Compound & Space group & System & Method & Remark & Result \\
\hline
ligand-exchange pathway from WO$_{2}$Cl$_{2}$ + SiF$_{4}$ to WO$_{2}$ClF + SiClF$_{3}$ in the gas phase & - & - & transition-state theory with Eckart tunneling on r2SCAN-D4//ωB97X-D3(BJ) & not checked against measurements & log10 of the bimolecular rate constant in cm³/(molecule·s) at 100 °C (high-pressure limit) -28.8; log10 of the bimolecular rate constant in cm³/(molecule·s) at 200 °C (high-pressure limit) -25.8; log10 of the bimolecular rate constant in cm³/(molecule·s) at 300 °C (high-pressure limit) -23.8; log10 of the bimolecular rate constant in cm³/(molecule·s) at 400 °C (high-pressure limit) -22.4 \\
4H-SiC & - & ($\mathrm{Ti_{Si}}$–$\mathrm{S_{C}}$) defect complex, 4H polytype, charge +1, spin 1/2, on the quasi-cubic site of C and the quasi-cubic site of Si, about Cs symmetry, nucleus: C with 3 Si at 1.83 to 1.84 Å and 1 Ti at 2.04 Å, 2.04 Å from the atom with the most spin, mean of 2 alike & r2SCAN on HSE06 geometries & not fully relaxed; in a test radical the isotropic part was over 25% off the all-electron value & ¹³C Fermi contact term a -5.13 MHz; dipolar ¹³C hyperfine coupling constant T (A∥ = a$_{iso}$ + 2T) 2.53 MHz \\
aqueous SiF$_{3}$-OSi(OH)$_{3}$ + H$_{3}$PO$_{4}$ reaction (Si–O cleavage, SiO$_{2}$ cluster model) & - & 2 additional explicit water molecules, 1 M etchant, associative mechanism & ωB97M-V/C-PCM//B3LYP-D4 & this method missed its lab check; the change with temperature is unreliable; a lower path may exist & log10 k (Eyring, per bond, k in s⁻¹, 80 °C, 1 M etchant) 3.4; log10 k (Eyring, per bond, k in s⁻¹, 160 °C, 1 M etchant) 3.0 \\
reaction Ni(iPr-dad)2(g) + 1/2 Si2Cl6(g) + 7/2 H2(g) → NiSi(s) + 4 CH3CCH(g) + 2 C2H4(g) + 3 HCl(g) + 4 NH3(g) & - & iPr-dad: 1,4-diisopropyl-1,4-diazabutadiene & rev-vdW-DF2 & this method missed its lab check, putting depositions too far uphill & reaction energy (electronic) 9.46 eV; free energy change of the reaction at 200 °C, 1 bar of each gas 2.28 eV; free energy change of the reaction at 300 °C, 1 bar of each gas 0.86 eV; free energy change of the reaction at 400 °C, 1 bar of each gas -0.55 eV \\
clean aluminum (111) surface & - & ordered monolayer of the phosphonic acid C11H25O4P (R-PO(OH)2 → RPO3H* + ½ H2, R = 11-hydroxyundecyl), packing density 3.63 molecules/nm², 1 per supercell & rev-vdW-DF2 & - & number of tail bonds in the gauche conformation 0 per cell; ⟨N$_{bonds}$⟩ (molecule–surface) 2 per molecule; average length of the bonds between the molecule's oxygen and surface aluminum 1.94 angstrom \\
Si(100)(2×1) with two H atoms per dimer (one on each Si) & - & etch step (*Si)2(*SiH)SiH + Br(g) → (*Si)2(*SiH)Si• + HBr(g) (Br• taking H), 1.18 nm² surface cell & r2SCAN+rVV10 & the saddle may be that of another motion; so low a frequency is only rough & lower bound for the imaginary wavenumber at the transition state 17 cm-1 \\
monoclinic HfO$_{2}$ & P2$_{1}$/c & ($\mathrm{H_{i}}$–$\mathrm{Sn_{Hf}}$) defect complex, net magnetization 0 μB (q = +1), 1 μB (q = 0) & HSE06 + one-dimensional multiphonon theory & one charge is never the lowest (negative U); from an extrapolated curve; near or past the s-wave limit, so it only shows fast capture; such values missed their lab check badly, and real capture can be far faster & direct multiphonon electron capture cross-section at 300 K, charge state +1 5.4e-13 cm²; direct multiphonon electron capture cross-section at 150 K, charge state +1 1.1e-12 cm²; direct multiphonon electron capture cross-section at 450 K, charge state +1 3.4e-13 cm²; nonradiative electron capture coefficient at 300 K, direct multiphonon emission, for a center initially in charge state +1 5e-06 cm³/s; local Arrhenius activation energy of the electron-capture cross-section σ$_{n}$ at about 300 K, trap charge +1 before capture -0.03 eV \\
amorphous indium gallium zinc oxide with an atomic ratio of In:Ga:Zn = 4:1:1 & - & In atom (bonded to 6 O; 3.24 Å from the defect) at interstitial H (charge +1; as a hydroxyl; nearest metals Ga at 2.7 Å, In at 2.7 Å, In at 2.8 Å, In at 2.9 Å and In at 3.0 Å) & r²SCAN & not checked against measurements; a learned potential made the glass; includes a lasting rearrangement of the glass; without the cell's charged background, about 0.2 eV higher per unit of positive charge; with the core hole its sign may differ & initial-state In 1s core-level shift (CLS) from the mean In binding energy in the defect-free film 0.50 eV; ΔE$_{B}$(In 1s, initial state) with respect to the same site in the defect-free cell -0.17 eV \\
zinc oxide ZnO & - & ($\mathrm{Li_{i}}$–$\mathrm{Cu_{Zn}}$) defect complex, charge 0, Cs symmetry, local vibrational mode: the 4th highest of 7 & r²SCAN & its lab check passed, but had no case like this; may lie within the host's longitudinal optical band & harmonic isotope shift for ⁷Li → ⁶Li substitution at the defect Li site 12.4 cm-1 \\
B on Si's site with added H near the interface of Si4O5N2 on Si(001) & - & 1.1 Å into the Si from interface 1 & HSE06 & one site in one model; not checked against measurements & passivation reaction energy ΔE$_{r}$ (products minus reactants, H$_{2}$ molecules as the atom reservoir, E$_{F}$ at mid-gap of Si) -0.96 eV \\
Al$_{2}$SiO$_{5}$-on-GaN heterostructure with (0001) substrate orientation & - & Ga atom (bonded to 3 N at 1.87 to 1.89 Å and 1 H at 1.95 Å; bonded to the added H; 3.4 Å into the GaN from the interface at the N face (000-1) of GaN) at interstitial H (charge +1; 5.4 Å into the GaN from the interface at the N face (000-1) of GaN) in a stack & HSE06 ΔSCF & atoms' shifts narrowly missed their lab check; one small model of the interface & XPS binding-energy shift of Ga 2p from the same atom's defect-free value 1.26 eV \\
reaction Ti(CH3)2Cp2(g) + 31/3 SiH2Cl2(g) → TiSi2(s) + 25/3 SiCl2(g) + 6 C2H4(g) + 13/3 H2(g) + 4 HCl(g) & - & - & CCSD(T) with measured sublimation enthalpies and rev-vdW-DF2's formation energy of the solid & - & reaction enthalpy ΔH at T = 298 K 16.55 eV \\
(2×1) Ge(100) with H on every dimer atom, one each, after 4.7 nm⁻² of the H is displaced by Cl & - & reaction H(surface) + 1/2 Cl2(g) → Cl(surface) + 1/2 H2(g), 1.28 nm² surface cell & r2SCAN+rVV10 & this method missed its lab check on metals & cumulative average reaction energy up to this coverage, starting from zero -1.60 eV \\
hydrogenated amorphous silicon, with 10% H (modelled as H12Si108) & - & reaction Si-H + HBr → Si-Br + H2 of one molecule with one Si-H bond, at one 1.5 Å bond picked as typical, with the attacked Si bonded to H at 1.50, Si at 2.33, Si at 2.35 and Si at 2.48 Å, and the leaving H to 1 Si, with the molecule beside it, before it reacts & r2SCAN+rVV10 & a learned potential made the glass & Bader atomic charge Q of the attacked silicon centre 0.33 e; AIM charge on the departing hydrogen atom -0.56 e; Bader charge of the bromine from the molecule -0.34 e; Bader charge of the transferred hydrogen 0.22 e \\
hexagonal La$_{2}$O$_{3}$(0001), initially bare, with 3.3 O per nm² each replaced by 2 Br & - & 1.20 nm² surface cell & r2SCAN+rVV10 & a rebuilt layer, which a real surface needn't reach & E$_{VBM}$ − E$_{vac}$ for the upper half of the slab -7.61 eV; LUMO level of the upper half of the slab relative to vacuum -3.86 eV \\
monoclinic (P21/c) ZrO2 with N on 1.56% of the anion sites and F on 1.56% of the anion sites & - & stress-free, Zr32O62NF cell & PBEsol & not checked against measurements & ΔE relative to the polar Pca2_1 phase -54.6 meV per formula unit \\